First-principles data

Within PET-MAD-S 1.6 (machine-learned potential), In3PAsSb [Imm2, No. 44] is found to have a ΔHf of -0.30 eV/atom.
WS3 [P4/ncc] was studied in TPSS (remark: doubtful: it includes the strain energy of another functional's geometry), where its ΔHf equals -0.23 eV/atom.
Within PBEsol, AgCuSnSe3 [Cm] is found to have a ΔHf of -0.23 eV/atom.
Within PET-OMat-S (machine-learned potential), Sr4Au4AsPBi2 [Imm2, No. 44] is found to have a ΔHf of -0.76 eV/atom.